ZrNbO4 (P21) by SevenNet-0 (machine-learned potential) -> compression modulus 144 GPa
Pb₄C₃Ge (P4̄m2), at 4 GPa by rSCAN (remark: doubtful) -> N(E) within ~0.2 eV of EF 0.173 states/eV per atom